| Compound | Space group | System | Functional | Result |
|---|---|---|---|---|
| GeBiInSe4 | - | nanosheet | MACE-MPA-0 (machine-learned potential) | formation energy -0.39 eV per atom |
| Mg2ZnO3 | P-3m1 | neutral Mg-on-Zn antisite (Mg_{Zn}), 48-site supercell | r2SCAN0 | calculated widest gap near the Fermi level 6.245 eV; calculated gap between filled and empty levels 6.245 eV |
| W4Mo | C2/m | (110) surface, 12.7 Å film | DFT-PBE | mean distance to the nearest neighbour 2.660 Å; distance between the film's outermost nuclei 11.54 Å; shortest distance between two atoms 2.559 Å |
| Sb2S3 | C2/m | nanosheet, 1 ML | PBE+D3(BJ) | formation energy -0.29 eV per atom |
| YSc4AlInN7 | Cm | - | DFT-PBEsol | hole mass (harmonic mean over directions) 0.448 m_e; energy of mixing from YSc4In2N7 and YSc4Al2N7 in the Cm structure 8.579 meV/atom |
| Zr2VN3 | P-3m1 | - | DFT-PBEsol | density of states within about 0.4 eV of the Fermi level 0.542 states/eV per atom; spin polarisation near the Fermi level 9.94 %; largest spin moment on one atom 0.351 μB |
| WTiSi2 | P-6m2 | (010) surface, d_slab = 4.5 Å | DFT-PBE | mean distance to the nearest neighbour 2.521 Å; distance between the film's outermost nuclei 2.784 Å; shortest distance between two atoms 2.395 Å |
| ordered Ca0.25Sr0.75 | Pm-3m | - | DFT-PBE | volume 51.5 Å³ per atom |
| NbV2WSi8 | Pmmm | Mn substitutional on vanadium (Mn_{V}), 1 out of 4 | PW91 | density of states within about 0.4 eV of the Fermi level 0.339 states/eV per atom |
| ZnSiN2 | R3m | (11-20) surface, d_slab = 9.1 Å | HSE06@PBE | electron affinity 3.72 eV |
| ordered Ta1.5Nb1.5C2N | C2 | - | PET-OMat-S (machine-learned potential) | shear modulus (Hill average) 144.6 GPa; Young's modulus (Hill average) 369.1 GPa; highest zone-centre vibration of the computed cell 750.9 cm⁻¹; energy of mixing from TaNbN2 and TaNbC2 in the C2 structure -27.53 meV/atom; Poisson's ratio (Hill average) 0.276; longitudinal speed of sound in a polycrystal 6.740 km/s |
| AgAl3 | C2/m | - | DFT-PBE | density of states within about 0.2 eV of the Fermi level 0.368 states/eV per atom |
| Al2Ge2O7 | C2/c | (001) surface, d_slab = 4.6 Å | r2SCAN+rVV10 | electron affinity 3.03 eV |
| Au2O3 | Fdd2 | (010) surface, d_slab = 12.8 Å | BLYP | ionization potential 6.35 eV |
| Ti4PdPt3Sn2Si2 | Cmm2 | - | DFT-PBEsol | hole mass (harmonic mean over directions) 0.802 m_e; energy of mixing from Ti4PdPt3Sn4 and Ti4PdPt3Si4 in the P-43m structure 21.44 meV/atom |
| chalcopyrite CuInSe2 | I-42d | Zn substitutional on In (Zn_{In}), 1 out of 8 | SevenNet-0 (machine-learned potential) | substitution energy -0.09 eV |